DFT results

Bi3Rh4PS4 [R3] was studied in PBE0 (remark: doubtful: it includes the strain energy of another functional's geometry), where its formation energy referenced to the P213 phases of RhBiS and RhPS equals 76.71 meV atom⁻¹.